We ran HSE06+D3(BJ) on triclinic Hf₂TaS₄Se₂ in P-1 and found that its density of states within about 0.4 eV of the Fermi level is 0.220 states/eV per atom.
We ran TM on Sn5Ge6Si5 in P1 and found that its computed gap between filled and empty levels is 0.000 eV.